RPA@r2SCAN predicts that ordered BaAs1.5P1.5 (Cm) has a formation energy referenced to the C2/m phases of BaP3 and BaAs3 of 30.45 meV atom⁻¹.